First-principles data

PbCdSn2S4 in C2/m (-1.5% biaxial strain in the (100) plane) was studied in MACE-MPA-0 (machine-learned potential), where its E(ε) − E(0) equals 1.968 meV per atom and its mean in-plane stress σ∥ (positive = tensile) equals -0.830 GPa.